Q: What does r2SCAN+SOC give for the (11-20) surface of Sn2Pt4YCa in P-6m2, #187 (9.0 Å film) (remark: doubtful: it includes the strain energy of another functional's geometry)?
A: The surface energy per unit area is 1.19 J m-2.

Q: What does HSE06 give for the (101) surface of Nb5Ta4Ti in P4/mmm, #123 (9.6 Å film)?
A: The theoretical Eg is 0.00 eV.

Q: What does rev-vdW-DF2 give for the Al_B defect in Ir2SrB2 in Fddd, #70 (1 in 12) (remark: doubtful: it includes the strain energy of another functional's geometry)?
A: The energy of substitution is 0.60 eV.

Q: What does PBEsol give for the (100) surface of Ba2SrAg in Pnma (4.2 Å film)?
A: The DOS within ~0.2 eV of EF is 1.180 states/eV per atom.

Task: estimate the HSE03 result for the (11-20) surface of AuMn2C in R-3m, #166 (7.2 Å film) (remark: doubtful).
Answer: work function 4.08 eV

Q: What does HSEsol give for a sheet of Hf3TiS2Se6 in C2 (1 layer)?
A: The electron affinity χ is 5.20 eV.

Q: What does r2SCAN-L give for the Y_Th defect in Th3P4-type Th3As4 (1 in 12)?
A: The energy of substitution is 0.65 eV.

Task: estimate the PBEsol result for the Ge_Ta defect in TaLi7O6 in R3, #146 (1 in 4).
Answer: M_tot per cell 1 Bohr magnetons and maximum local spin moment 0.148 Bohr magnetons

Task: estimate the mBEEF result for the (100) surface of ordered CdS0.6Se0.2Te0.2 in Imm2, #44 (8.5 Å film).
Answer: E_vac − E_VBM 5.65 eV

Q: What does PBEsol give for the (100) surface of Nb3Ti7 in C2/m, #12 (13.0 Å film)?
A: The surface energy per unit area is 2.28 J m-2.

Task: estimate the r2SCAN+rVV10 result for the (010) surface of Cu2RbFrTe2 in Cm, #8 (4.3 Å film).
Answer: electron affinity χ 2.43 eV

Task: estimate the r²SCAN result for the (110) surface of Ga4CoRh3 in P4/mmm, #123 (4.2 Å film).
Answer: work function 4.79 eV

Task: estimate the PBEsol result for a neutral Pt vacancy in Co2Pt3Ni in P-3 (36-atom cell).
Answer: DOS within ~0.4 eV of EF 1.192 states/eV per atom, degree of spin polarisation around EF -50.38 %, M_tot per cell 31.53 Bohr magnetons and maximum local spin moment 1.972 Bohr magnetons

Task: estimate the HSE06 result for a (001) slab of SnGaMn (about 12 Å thick).
Answer: DOS within ~0.2 eV of EF 0.340 states/eV per atom, degree of spin polarisation around EF -28.03 % and maximum local spin moment 3.802 Bohr magnetons

Task: estimate the r²SCAN result for the Mn_Ir defect in Zn2IrSr in R3m, #160 (1 in 8).
Answer: energy of substitution 1.22 eV

Task: estimate the BEEF-vdW result for the neutral Ti_Si defect in Ti4SiN2 in Cmcm, #63 (42-atom cell).
Answer: DOS within ~0.4 eV of EF 0.578 states/eV per atom